Computed values

Compound; Space group; System; Method; Remark; Result; experiment
trigonal GdInO3; P-3m1, #164; periodic 2/2 multilayer; PBEsol+SOC; doubtful; hole effective mass (harmonic mean over directions) 0.807 m₀; -
UNi4Sn; F-43m; -; PBEsol; -; "calculated density 11.78 g/cm3; average nearest-neighbor distance 2.589 Å; unit-cell edge length a 6.936 Å; average distance between Ni and its 6 nearest neighbours 2.452 Å"; a = 6.984 Å (MgCu4Sn type)
SeTe2; -; sheet; HSE12s; -; calculated band gap Eg 1.12 eV; -
rhombohedral HgMnZn3Zr; R3m, #160; -; PBEsol; -; "electronic DOS in a window of about ±0.4 eV centered on the Fermi energy 0.546 states/eV per atom; electron spin polarization in an energy window around EF -32.24 %; maximum spin magnetic moment on a single atom 2.646 Bohr magnetons"; -
hexagonal CuGaHf; P6_3/mmc, #194; -; LDA; -; electronic DOS in a window of about ±0.4 eV centered on the Fermi energy 0.623 states/eV per atom; -
orthorhombic PoSSn4Te2; Fmm2, #42; -; r2SCAN; -; calculated band gap Eg 0.00 eV; -
cubic NiRh3; Pm-3m, #221; -; PBEsol; doubtful; total magnetic moment per atom 0.48 Bohr magnetons per atom; -
hexagonal Gd2GeNi2Sn; P-6m2, #187; periodic 1/1 multilayer; PBEsol; -; formation energy -0.69 eV per atom; -
orthorhombic Au2TaWZr4; Pmma, #51; periodic 2/2 multilayer; SevenNet-l3i5 (machine-learned potential); -; bulk modulus B0 130 GPa; -
tetragonal CdS2Zn; P4/mmm, #123; periodic 1/1 multilayer; r2SCAN; -; V/N 18.5 Å³ per atom; -
MgZnO2; P3m1; 1 + 1 superlattice; HSE06; -; calculated band gap Eg 3.52 eV; Mg0.5Zn0.5O (alloy): band gap = 4.5 eV (film)
NaLiB2C2; P-6m2; 4 + 4 superlattice; PBEsol; -; V/N 8.5 Å³ per atom; -
orthorhombic B3CrNb; Amm2, #38; periodic 1/1 multilayer; PBEsol; -; "calculated density 6.617 g/cm3; average nearest-neighbor distance 1.962 Å; unit-cell edge length a 3.028 Å; unit cell dimension b 3.144 Å; lattice constant c 18.70 Å; average distance between Cr and its 7 nearest neighbours 2.308 Å"; -
orthorhombic Cu2MgS2Se2Sn; P222, #16; periodic 2/2 multilayer; SCAN+rVV10; -; electronic DOS in a window of about ±0.4 eV centered on the Fermi energy 0.204 states/eV per atom; -
orthorhombic BaCs2Sb2Sr; Pccm, #49; periodic 1/1 multilayer; mBEEF; -; electron band mass 0.31 m₀; -
Tl2K2SeS; P21/c; 2 + 2 superlattice; HSE06; -; calculated band gap Eg 1.83 eV; -